Computed values

According to binary-encounter-Bethe (BEB) theory on Hartree-Fock orbitals with an ωB97M-V threshold, gaseous SiF3(OH) (name: trifluoro(hydroxy)silane) (remark: not checked against measurements) has a total electron-impact ionization cross section at 200 eV of 5.87 Å², a total electron-impact ionization cross section at 500 eV of 3.90 Å² and a total electron-impact ionization cross section at 1000 eV of 2.49 Å². At the binary-encounter-Bethe (BEB) theory on Hartree-Fock orbitals with an ωB97M-V threshold level, gaseous MoF4Cl2 (name: dichlorotetrafluoromolybdenum) (remark: not checked against measurements; Hartree-Fock's electronic state may differ from DFT's) shows a total electron-impact ionization cross section at 200 eV of 10.8 Å², a total electron-impact ionization cross section at 500 eV of 6.87 Å² and a total electron-impact ionization cross section at 1000 eV of 4.31 Å². At the binary-encounter-Bethe (BEB) theory on Hartree-Fock orbitals with an ωB97M-V threshold level, gaseous SnF2Cl2 (name: dichlorodifluorotin) (remark: not checked against measurements) shows a total electron-impact ionization cross section at 200 eV of 8.23 Å², a total electron-impact ionization cross section at 500 eV of 5.02 Å² and a total electron-impact ionization cross section at 1000 eV of 3.09 Å². According to binary-encounter-Bethe (BEB) theory on Hartree-Fock orbitals with an ωB97M-V threshold, gaseous ZrF2(OH)2 (name: difluorodihydroxozirconium) (remark: not checked against measurements; Hartree-Fock's electronic state may differ from DFT's) has a total electron-impact ionization cross section at 200 eV of 7.85 Å², a total electron-impact ionization cross section at 500 eV of 5.10 Å² and a total electron-impact ionization cross section at 1000 eV of 3.22 Å².